First-principles data

We ran B2GP-PLYP-D3(BJ)//ωB97X-D3(BJ) on the gas-phase ion-pair formation e⁻ + SiCl(NMe2)2 → SiCl(NMe2)⁻ + NMe2⁺ (rearranged) + e⁻ (remark: not checked against measurements) and found that its 0 K thermochemical limit for the reaction is 7.51 eV.
We ran PBE0-D3(BJ)//ωB97X-D3(BJ) on the gas-phase dissociative ionization e⁻ + GaCl2(SMe) → GaCl2 + SMe⁺ (rearranged) + 2 e⁻ (remark: not checked against measurements) and found that its 0 K thermochemical limit for the reaction is 11.20 eV.
We ran CCSD(T)//ωB97X-D3(BJ) on the gas-phase dissociative ionization e⁻ + SiH(NMe2)3 → Si(NMe2)3⁺ + H + 2 e⁻ (remark: not checked against measurements) and found that its 0 K thermochemical limit for the reaction is 8.84 eV.
When the gas-phase dissociative ionization e⁻ + BMe2(CH2tBu) → BMe2⁺ + CH2tBu + 2 e⁻ is calculated with CCSD(T)//ωB97X-D3(BJ) (remark: not checked against measurements), the 0 K thermochemical limit for the reaction is 10.33 eV.